Compound, Case, Functional, Remark, "E_B(Ta 4f7/2) (E_F = 0, calibrated to one experimental line) [eV]", Ta 4f7/2 BE shift from the substrate signal [eV]
adsorbate-free Ta (110) facet, "surface Ta atom (bonded to 10 Ta, and to N of the adsorbate; 0.2 Å above the adsorbate-free surface's top heavy atom; one of 2 alike) beside intact adsorbed HfCp(NMe2)3, θ = 0.81 nm⁻²", PBEsol ΔSCF on r2SCAN+rVV10 geometries, "its lab check passed, but had no case like this; partly dissociated, with a bond stretched by over 18%", 21.97, 0.40